First-principles data

GGA-PBEsol gives Mo substituting for Ti (MoTi) in rock-salt TiN [Fm-3m] (remark: not checked against measurements) a change in defect formation energy at -1.5% volumetric strain under hydrostatic deformation of 30 meV, a change in defect formation energy at +1.5% volumetric strain under hydrostatic deformation of -27 meV, an E_f(ε) − E_f(0) for biaxial strain ε = -2% in the (001) plane of 80 meV, an E_f(ε) − E_f(0) for biaxial strain ε = +2% in the (001) plane of -48 meV, a ΔE_f at -1% strain under uniaxial stress along [100] of 14 meV and a ΔE_f at +1% strain under uniaxial stress along [100] of -10 meV.
HSE predicts that a vacancy–vacancy defect pair (VO–VSc) in cubic Sc2O3 (ground-state structure at each charge state q) (remark: not checked against measurements) has a shift of the defect formation energy on -1.5% hydrostatic volume change, q = -3, Fermi level pinned at the valence band maximum of 149 meV, a shift of the defect formation energy on +1.5% hydrostatic volume change, q = -3, Fermi level pinned at the valence band maximum of -168 meV, an E_f(ε) − E_f(0) for charge state q = -3 with E_F at the VBM, biaxial strain ε = -2% in the (001) plane, most favorable orientation of -70 meV, an E_f(ε) − E_f(0) for charge state q = -3 with E_F at the VBM, biaxial strain ε = +2% in the (001) plane, most favorable orientation of -599 meV, an E_form(ε = -1%) − E_form(ε = 0), uniaxial σ ∥ [110], q = -3, E_F = E_V, lowest-energy orientation of -43 meV and an E_form(ε = +1%) − E_form(ε = 0), uniaxial σ ∥ [110], q = -3, E_F = E_V, lowest-energy orientation of -145 meV.
HSE gives As on Si's site next to N on O's site in α-quartz SiO2 [P3221] (in its lowest form at each charge) (remark: not checked against measurements) a ΔE_f (q = 0) at a hydrostatic volume change ΔV/V_0 = -1.5% of -5 meV, a ΔE_f (q = 0) at a hydrostatic volume change ΔV/V_0 = +1.5% of 8 meV, a formation energy at -2% (001) biaxial strain relative to the unstrained crystal, q = 0 of -13 meV, a formation energy at +2% (001) biaxial strain relative to the unstrained crystal, q = 0 of 29 meV, an E_form(ε = -1%) − E_form(ε = 0), uniaxial σ ∥ [100], q = 0, lowest-energy orientation of -13 meV and an E_form(ε = +1%) − E_form(ε = 0), uniaxial σ ∥ [100], q = 0, lowest-energy orientation of 2 meV.
HSE gives Te substituting for O (TeO) in monoclinic ZrO2 (ground-state structure at each charge state q) (remark: not checked against measurements) a shift of the defect formation energy on -1.5% hydrostatic volume change, q = +2, Fermi level pinned at the valence band maximum of 347 meV, a shift of the defect formation energy on +1.5% hydrostatic volume change, q = +2, Fermi level pinned at the valence band maximum of -363 meV, a change in defect formation energy at -2% biaxial strain in the (001) plane for charge state +2, with the Fermi level at the VBM of 521 meV, a change in defect formation energy at +2% biaxial strain in the (001) plane for charge state +2, with the Fermi level at the VBM of -616 meV, a ΔE_f (q = +2, E_F = E_VBM) at -1% strain under uniaxial stress along [100] of 126 meV and a ΔE_f (q = +2, E_F = E_VBM) at +1% strain under uniaxial stress along [100] of -134 meV.
HSE predicts that Y on C's site in C [Fd-3m] (in its lowest form at each charge) (remark: the spin is unsure) has a shift of the defect formation energy on -1.5% hydrostatic volume change, q = +1, Fermi level pinned at the valence band maximum of 738 meV, a shift of the defect formation energy on +1.5% hydrostatic volume change, q = +1, Fermi level pinned at the valence band maximum of -723 meV, an E_f(ε) − E_f(0) for charge state q = +1 with E_F at the VBM, biaxial strain ε = -2% in the (001) plane, most favorable orientation of 1798 meV, an E_f(ε) − E_f(0) for charge state q = +1 with E_F at the VBM, biaxial strain ε = +2% in the (001) plane, most favorable orientation of -1503 meV, an E_form(ε = -1%) − E_form(ε = 0), uniaxial σ ∥ [110], q = +1, E_F = E_V, lowest-energy orientation of 314 meV and an E_form(ε = +1%) − E_form(ε = 0), uniaxial σ ∥ [110], q = +1, E_F = E_V, lowest-energy orientation of -523 meV.
HSE gives C substituting for Si (CSi) in beta-Si3N4 [P6_3/m] (ground-state structure at each charge state q) (remark: not checked against measurements) a ΔE_f (q = 0) at a hydrostatic volume change ΔV/V_0 = -1.5% of -279 meV, a ΔE_f (q = 0) at a hydrostatic volume change ΔV/V_0 = +1.5% of 269 meV, a formation energy at -2% (001) biaxial strain relative to the unstrained crystal, q = 0 of -595 meV, a formation energy at +2% (001) biaxial strain relative to the unstrained crystal, q = 0 of 532 meV, an E_form(ε = -1%) − E_form(ε = 0), uniaxial σ ∥ [100], q = 0, lowest-energy orientation of -96 meV and an E_form(ε = +1%) − E_form(ε = 0), uniaxial σ ∥ [100], q = 0, lowest-energy orientation of 66 meV.
HSE predicts that N on O's site next to a vacancy of Zn in InGaZnO4 [P2/m] (with its cations ordered, in its lowest form at each charge) (remark: the supercell may bias an open shell's anisotropy; not checked against measurements) has a shift of the defect formation energy on -1.5% hydrostatic volume change, q = -2, Fermi level pinned at the valence band maximum of 14 meV, a shift of the defect formation energy on +1.5% hydrostatic volume change, q = -2, Fermi level pinned at the valence band maximum of -38 meV, a change in defect formation energy at -2% biaxial strain in the (001) plane for charge state -2, with the Fermi level at the VBM of 302 meV, a change in defect formation energy at +2% biaxial strain in the (001) plane for charge state -2, with the Fermi level at the VBM of -349 meV, a ΔE_f (q = -2, E_F = E_VBM) at -1% strain under uniaxial stress along [100] of 42 meV and a ΔE_f (q = -2, E_F = E_VBM) at +1% strain under uniaxial stress along [100] of -46 meV.
HSE predicts that a P–Sb defect pair (PGe–SbSi) in zinc-blende Si0.5Ge0.5 [F-43m] (chemically ordered alloy, most stable configuration at every charge state) (remark: not checked against measurements) has a shift of the defect formation energy on -1.5% hydrostatic volume change, q = +1, Fermi level pinned at the valence band maximum of 78 meV, a shift of the defect formation energy on +1.5% hydrostatic volume change, q = +1, Fermi level pinned at the valence band maximum of -77 meV, an E_f(ε) − E_f(0) for charge state q = +1 with E_F at the VBM, biaxial strain ε = -2% in the (001) plane, most favorable orientation of 204 meV, an E_f(ε) − E_f(0) for charge state q = +1 with E_F at the VBM, biaxial strain ε = +2% in the (001) plane, most favorable orientation of 11 meV, an E_form(ε = -1%) − E_form(ε = 0), uniaxial σ ∥ [110], q = +1, E_F = E_V, lowest-energy orientation of 72 meV and an E_form(ε = +1%) − E_form(ε = 0), uniaxial σ ∥ [110], q = +1, E_F = E_V, lowest-energy orientation of -28 meV.
HSE gives a Ta interstitial defect (Ta_i) in alpha-GaN (ground-state structure at each charge state q) (remark: the same atoms are lower as another defect; not checked against measurements) a shift of the defect formation energy on -1.5% hydrostatic volume change, q = +2, Fermi level pinned at the valence band maximum of 426 meV, a shift of the defect formation energy on +1.5% hydrostatic volume change, q = +2, Fermi level pinned at the valence band maximum of -419 meV, a change in defect formation energy at +2% biaxial strain in the (001) plane for charge state +2, with the Fermi level at the VBM of -632 meV, an E_form(ε = -1%) − E_form(ε = 0), uniaxial σ ∥ [100], q = +2, E_F = E_V, lowest-energy orientation of 212 meV and an E_form(ε = +1%) − E_form(ε = 0), uniaxial σ ∥ [100], q = +2, E_F = E_V, lowest-energy orientation of -94 meV.
HSE predicts that Se substituting for O (SeO) in baddeleyite-type HfO2 (ground-state structure at each charge state q) (remark: not checked against measurements) has a shift of the defect formation energy on -1.5% hydrostatic volume change, q = +2, Fermi level pinned at the valence band maximum of 175 meV, a shift of the defect formation energy on +1.5% hydrostatic volume change, q = +2, Fermi level pinned at the valence band maximum of -208 meV, a change in defect formation energy at -2% biaxial strain in the (001) plane for charge state +2, with the Fermi level at the VBM of 433 meV, a change in defect formation energy at +2% biaxial strain in the (001) plane for charge state +2, with the Fermi level at the VBM of -530 meV, a ΔE_f (q = +2, E_F = E_VBM) at -1% strain under uniaxial stress along [100] of 32 meV and a ΔE_f (q = +2, E_F = E_VBM) at +1% strain under uniaxial stress along [100] of -42 meV.
HSE predicts that Pd on Si's site in diamond cubic Si [Fd-3m] (in its lowest form at each charge) has a shift of the defect formation energy on -1.5% hydrostatic volume change, q = +2, Fermi level pinned at the valence band maximum of -2 meV and a shift of the defect formation energy on +1.5% hydrostatic volume change, q = +2, Fermi level pinned at the valence band maximum of 1 meV.
GGA-PBEsol predicts that Ru on Al's site in Al [Fm-3m] (remark: this method missed its lab check) has a change in defect formation energy at -1.5% volumetric strain under hydrostatic deformation of -78 meV, a change in defect formation energy at +1.5% volumetric strain under hydrostatic deformation of 79 meV, an E_f(ε) − E_f(0) for biaxial strain ε = -2% in the (111) plane of -103 meV, an E_f(ε) − E_f(0) for biaxial strain ε = +2% in the (111) plane of 115 meV, a ΔE_f at -1% strain under uniaxial stress along [100] of -12 meV and a ΔE_f at +1% strain under uniaxial stress along [100] of 22 meV.
HSE predicts that a H–H defect pair (H_i–H_i) in rhombohedral LaAlO3 [R-3c] (ground-state structure at each charge state q) (remark: rough, as the host's stress is far from linear; not checked against measurements) has a ΔE_f (q = 0) at a hydrostatic volume change ΔV/V_0 = -1.5% of 150 meV, a ΔE_f (q = 0) at a hydrostatic volume change ΔV/V_0 = +1.5% of -146 meV, a formation energy at +2% (001) biaxial strain relative to the unstrained crystal, q = 0 of -187 meV and an E_form(ε = -1%) − E_form(ε = 0), uniaxial σ ∥ [100], q = 0, lowest-energy orientation of -2 meV.
HSE gives a H interstitial defect (H_i) in Ca1 F2 [Fm-3m] (ground-state structure at each charge state q) (remark: not checked against measurements) a shift of the defect formation energy on -1.5% hydrostatic volume change, q = +1, Fermi level pinned at the valence band maximum of 54 meV, a shift of the defect formation energy on +1.5% hydrostatic volume change, q = +1, Fermi level pinned at the valence band maximum of -53 meV, an E_f(ε) − E_f(0) for charge state q = +1 with E_F at the VBM, biaxial strain ε = -2% in the (001) plane, most favorable orientation of 129 meV, an E_f(ε) − E_f(0) for charge state q = +1 with E_F at the VBM, biaxial strain ε = +2% in the (001) plane, most favorable orientation of -68 meV, an E_form(ε = -1%) − E_form(ε = 0), uniaxial σ ∥ [110], q = +1, E_F = E_V, lowest-energy orientation of -10 meV and an E_form(ε = +1%) − E_form(ε = 0), uniaxial σ ∥ [110], q = +1, E_F = E_V, lowest-energy orientation of -49 meV.
HSE predicts that Mn substituting for Hf (MnHf) in hafnon (HfSiO4) (ground-state structure at each charge state q) (remark: the supercell may bias an open shell's anisotropy; not checked against measurements) has a shift of the defect formation energy on -1.5% hydrostatic volume change, q = -1, Fermi level pinned at the valence band maximum of -87 meV, a shift of the defect formation energy on +1.5% hydrostatic volume change, q = -1, Fermi level pinned at the valence band maximum of 68 meV, a change in defect formation energy at -2% biaxial strain in the (001) plane for charge state -1, with the Fermi level at the VBM of -410 meV, a change in defect formation energy at +2% biaxial strain in the (001) plane for charge state -1, with the Fermi level at the VBM of 274 meV, an E_form(ε = -1%) − E_form(ε = 0), uniaxial σ ∥ [100], q = -1, E_F = E_V, lowest-energy orientation of -110 meV and an E_form(ε = +1%) − E_form(ε = 0), uniaxial σ ∥ [100], q = -1, E_F = E_V, lowest-energy orientation of 48 meV.
HSE gives C substituting for N (CN) in sinoite (Si2N2O) (ground-state structure at each charge state q) (remark: not checked against measurements) a shift of the defect formation energy on -1.5% hydrostatic volume change, q = -1, Fermi level pinned at the valence band maximum of 95 meV, a shift of the defect formation energy on +1.5% hydrostatic volume change, q = -1, Fermi level pinned at the valence band maximum of -94 meV, a change in defect formation energy at -2% biaxial strain in the (001) plane for charge state -1, with the Fermi level at the VBM of 198 meV, a change in defect formation energy at +2% biaxial strain in the (001) plane for charge state -1, with the Fermi level at the VBM of -185 meV, a ΔE_f (q = -1, E_F = E_VBM) at -1% strain under uniaxial stress along [100] of 30 meV and a ΔE_f (q = -1, E_F = E_VBM) at +1% strain under uniaxial stress along [100] of -35 meV.